First-principles data

ZrAgIn (P-6m2) | DFT-r2SCAN | mean atomic volume: 21 A^3/atom